DFT results

r²SCAN molecular dynamics gives the recoil ejection of Cl from the surface of amorphous HfO₂ surface with 6.7 nm⁻² OH, modified by OH→Cl replacement at 1.7 nm⁻² (primary knock-on atom Cl, 2.32 Å deeper than the outermost atom, 2 Cl–Hf bonds to the slab, directed along the normal toward vacuum, 1.19 nm² cell, 0 K) (remark: not checked against measurements; a learned potential made the glass) an estimated kinetic energy remaining in the outward motion of Cl once free of the surface, given a recoil of 7.236 eV of 0.49 eV and an estimated kinetic energy remaining in the outward motion of Cl once free of the surface, given a recoil of 8.37 eV of 1.64 eV.